When H$_2$O$_2$ on Si-CH$_3$-terminated α-cristobalite SiO$_2$(101) (4.9 Si-CH$_3$ per nm²) (molecularly adsorbed at 0.61 per nm²) is calculated with r²SCAN+rVV10, the r$_{min}$(H···O), hydrogen bond O–H···O with adsorbate as H donor is 1.92 angstrom, the largest Δd(O-H) on adsorption is 0.010 angstrom and the largest Δd(O-O) on adsorption is -0.003 angstrom.